Calculated properties

monoclinic tin platinum selenide SnPt2Se6 [No. 12]; HSE06+D3(BJ); average electron effective mass 0.41 mₑ
trigonal BaGeV2O8 [No. 164]; GGA-PBEsol (remark: doubtful); average electron effective mass 2.23 mₑ